- zinc-blende gallium phosphide (F4̄3m, cubic), Sn at the P position, charge +1, spin 1, about C3v symmetry, nucleus: P with 4 Ga at 2.34 to 2.38 Å, 3.88 Å from the atom with the most spin, mean of 6 alike: PBEsol on HSE06 geometries (remark: the ground state is unsure; the isotropic part lacks core polarization; in a test radical the isotropic part was over 25% off the all-electron value) ³¹P Fermi contact hyperfine constant 17.4 MHz, axial hyperfine parameter b of phosphorus-31 (with A∥ = a + 2b) 11.6 MHz